Calculated properties

* rock-salt GaN co-doped with 4.17 at.% Ca and 4.17 at.% Ge (cation basis), relaxed lattice parameters and positions (zero stress), one Ga₄₄Ca₂Ge₂N₄₈ SQS, no configurational averaging: r2SCAN+rVV10 (remark: not checked against measurements) lattice constant a 4.239 Å